{"formula": "NbNiAl", "sg": "Cmcm", "xc": "r2SCAN", "theoretical energy band gap [eV]": 0.00}
{"formula": "Ca2 Pt1 Sn1", "sg": "Fm-3m", "xc": "PBE", "density [g/cm3]": 6.66, "energy above the convex hull of competing phases [meV per atom]": 175, "cohesive energy per atom [eV atom⁻¹]": 3.79, "density of states at the Fermi energy [per eV per atom]": 0.54}
{"formula": "caesium tetraiodoaluminate (CsAlI4)", "sg": "P2_12_12_1", "xc": "r2SCAN", "density [g/cm3]": 3.58, "energy above the convex hull of competing phases [meV per atom]": 12, "cohesive energy per atom [eV atom⁻¹]": 2.74}
{"formula": "Ba2 Ni3 O12 Te2", "sg": "R3", "xc": "r²SCAN+U", "net spin moment [μ_B/atom]": 0.00}
{"formula": "Br6 Cd1 Th1", "sg": "P-31c", "xc": "r²SCAN+rVV10", "formation energy per atom [eV atom⁻¹]": -1.58}
{"formula": "W2Be2C3", "sg": "P63/mmc", "case": "ion: Be, by: vacancy", "xc": "the learned potential PET-MAD (on structures that it relaxed and DFT didn't)", "Be vacancy migration barrier from a machine-learned potential [eV]": 0.98}
{"formula": "iron orthovanadate (FeVO4)", "sg": "Cc", "measured": "FeVO4 (P-1): density 3.65 g/cm³", "xc": "r²SCAN+U", "density [g/cm3]": 4.52}
{"formula": "manganous sulfide (MnS)", "sg": "Pbcm", "measured": "MnS (green, I, Fm-3m): formation enthalpy -48.8 kcal/mol, or -1.06 eV/atom", "xc": "r2SCAN", "formation energy per atom [eV atom⁻¹]": -0.77}
{"formula": "ilmenite-type sodium metaniobate", "sg": "R-3", "measured": "NaNbO3 (perovskite, Pbcm): band gap 3.3 eV", "xc": "GW (G0W0@r²SCAN)", "theoretical energy band gap [eV]": 6.31}
{"formula": "Co2 Pa1 Si2", "sg": "I4/mmm", "xc": "r2SCAN", "density [g/cm3]": 9.31, "energy above the convex hull of competing phases [meV per atom]": 197, "cohesive energy per atom [eV atom⁻¹]": 5.55, "density of states at the Fermi energy [per eV per atom]": 0.84}
{"formula": "Al1 Cs2 Na1 Sb2", "sg": "Ibam", "xc": "PBE", "density [g/cm3]": 4.03, "energy above the convex hull of competing phases [meV per atom]": -101, "cohesive energy per atom [eV atom⁻¹]": 2.38}
{"formula": "Cu1 La4 Li1 O8", "sg": "Cmmm", "xc": "PBE", "formation energy per atom [eV atom⁻¹]": -2.74}
{"formula": "Ba1 Ge6", "sg": "Im-3m", "xc": "r2SCAN", "net spin moment [μ_B/atom]": 0.00}
{"formula": "HoZn2", "sg": "Imma", "xc": "PBE", "remark": "4f moments left out", "net spin moment [μ_B/atom]": 0.00}
{"formula": "B2 Ru5 Ta3", "sg": "P4/mbm", "xc": "r2SCAN", "density [g/cm3]": 13.45, "cohesive energy per atom [eV atom⁻¹]": 7.36, "density of states at the Fermi energy [per eV per atom]": 0.12}
{"formula": "CsCr5Se8", "sg": "C2/m", "xc": "PBE", "density [g/cm3]": 5.43, "cohesive energy per atom [eV atom⁻¹]": 3.68}